| Compound | System | Theory | Remark | Quadrupole interaction constant eQV_zz/h for zirconium-91 [MHz] | EFG asymmetry parameter η | net unpaired spin inside the atomic Voronoi polyhedron [electrons] | Local s-channel spin population (PAW-sphere projection) [electrons] | PAW-sphere p spin population of the atom [electrons] | d-orbital spin population in the atom's PAW sphere [electrons] |
|---|---|---|---|---|---|---|---|---|---|
| m-zirconium oxide | Ga_Zr–F_O complex, charge +1, spin 1/2, on the O site with 3 Zr at a mean 2.09 Å, about C1 symmetry, nucleus: Zr with 7 O at 2.03 to 2.30 Å, 2.3 Å from the atom with the most spin | DFT-HSE06 | a lower, rearranged state exists | -30.1 | 0.75 | -0.010 | -0.002 | -0.001 | -0.007 |